Computed values

[PBEsol] Au2Ir3 [R-3m, No. 166]: volume = 15.2 A^3/atom
[LAK] FePtRhV [Pmmm, No. 47] (remark: doubtful): volume = 14.4 A^3/atom
[MACE-MPA-0 (machine-learned potential)] TiNbAl6 [Cmme], at 2 GPa: volume = 15.3 A^3/atom
[MACE-MPA-0 (machine-learned potential)] AlAs2In4P3 [I-4m2, No. 119]: volume = 26.5 A^3/atom